Simulation summary

CaAuInGa in C2/m, at 4.5 GPa
functional: HSE12
volume: 20.5 Å³/atom

Pt<sub>2</sub>TiS<sub>3</sub>Se<sub>3</sub> in Cm, #8, (001)-plane biaxial strain: -0.75%
functional: rVV10
volume: 21.1 Å³/atom

TiScP<sub>2</sub> in R-3m, #166
functional: DFT (PBEsol)
volume: 16.4 Å³/atom

La<sub>2</sub>SeO<sub>5</sub> in Aem2, #39, at 2 gigapascals
functional: DFT (PBEsol)
volume: 15.9 Å³/atom

TiLuNO<sub>2</sub> in I2<sub>1</sub>2<sub>1</sub>2<sub>1</sub>, #24
functional: hybrid DFT (HSE06)
volume: 11.2 Å³/atom

NaBrF2 in P63/mmc, at 8 GPa
functional: PET-OMAD-S (machine-learned potential)
volume: 14.9 Å³/atom

Ga<sub>4</sub>HgZnPd<sub>2</sub>La<sub>2</sub> in C222, #21
functional: PET-OMat-S (machine-learned potential)
volume: 20.8 Å³/atom

RuGe<sub>2</sub> in C2/m, #12, at 10 gigapascals
functional: DFT (r2SCAN)
volume: 14.7 Å³/atom

ordered PbS<sub>0.8</sub>Te<sub>0.2</sub> in R-3m, #166
functional: hybrid DFT (HSE06)
volume: 28.0 Å³/atom

SnPb<sub>2</sub>Mg<sub>2</sub>S<sub>5</sub> in R3m, #160, uniaxial [0001] strain of -2.4%
functional: hybrid DFT (HSE06)
volume: 22.4 Å³/atom

Hf<sub>2</sub>Ge in I4/mcm, #140
functional: hybrid DFT (HSE06)
volume: 19.3 Å³/atom

Cr<sub>4</sub>MnNiSe<sub>8</sub> in F-43m, #216
functional: MACE-MPA-0 (machine-learned potential)
volume: 20.5 Å³/atom

AuP<sub>2</sub> in P2<sub>1</sub>/c, #14
functional: DFT (PBEsol)
volume: 18.5 Å³/atom

AlInScN<sub>3</sub> in P3m1, #156, (0001)-plane biaxial strain: +1%
functional: DFT (r2SCAN)
volume: 11.0 Å³/atom

Nb2Mo4IrPt in Pm
functional: PET-OMAD-S (machine-learned potential)
volume: 15.7 Å³/atom

TlKGe<sub>2</sub>Br<sub>6</sub> in R3, #146
functional: DFT (PBEsol)
volume: 32.0 Å³/atom

Al<sub>2</sub>AuNb in P4/mmm, #123
functional: MACE-MPA-0 (machine-learned potential)
volume: 16.3 Å³/atom

LiAlSe₂ in P4̄m2
functional: rev-vdW-DF2
volume: 22.7 Å³/atom

rocksalt MgSe in Fm-3m, #225, uniaxial [001] strain of +1.2%
functional: DFT (r2SCAN)
volume: 20.6 Å³/atom

Li<sub>2</sub>KRbS<sub>2</sub> in P4mm, #99
functional: DFT (PBEsol)
volume: 21.9 Å³/atom

CsRbThSrS4 in P2/m
functional: DFT (PBEsol)
volume: 30.4 Å³/atom

ordered Mg<sub>0.6</sub>Zn<sub>0.2</sub>Cd<sub>0.2</sub> in Imm2, #44, at 1 gigapascals
functional: hybrid DFT (HSE06)
volume: 20.9 Å³/atom

Ge2Sn5C in Pmm2
functional: DFT (LDA)
volume: 25.0 Å³/atom

CdBeSi<sub>2</sub>As<sub>4</sub> in I-4, #82, uniaxial [001] strain of -2.25%
functional: hybrid DFT (HSE06)
volume: 21.2 Å³/atom